Compound & Symmetry & System & Theory & Result & experiment \\
\hline
Pt & No. 225 & (111) plane strained biaxially by +0.75% & PBEsol & intrinsic resistivity at 300 K 7.9 uOhm cm & unstrained Pt (fcc, Fm-3m): resistivity = 11 μΩ cm \\
ordered MgBe$_2$S$_{1.5}$Se$_{1.5}$ & No. 156 & - & HISS+SOC & calculated electronic band gap 4.13 eV & - \\